Formula  Symmetry  Method  r2SCAN electronic dielectric constant ε∞
Zr3Cu4Ba2S10  C2/m, monoclinic  r2SCAN, on the structure from r2SCAN+rVV10  7.76
Ag2CdC4N4  P2/m, monoclinic  r2SCAN, on the structure from r2SCAN  3.32
α-lithium boron nitride  -  r2SCAN, on the structure from r2SCAN+rVV10  3.65
Be4ZnS5  P3m1, trigonal  r2SCAN, on the structure from HSE06  5.06
LiLuSi2N4  Pc  r2SCAN, on the structure from r2SCAN  4.61
InCsF3  Fm-3m, cubic  r2SCAN, on the structure from r2SCAN  2.77
Na3Ag2CuC6N6  C2/m, monoclinic  r2SCAN, on the structure from r2SCAN  2.98
Mg7Y2S10  P-1, triclinic  r2SCAN, on the structure from HSE06  5.22
anticotunnite sodium sulfide  -  r2SCAN, on the structure from r2SCAN  3.53
Al2Se2S  Imm2, orthorhombic  r2SCAN, on the structure from r2SCAN+rVV10  5.08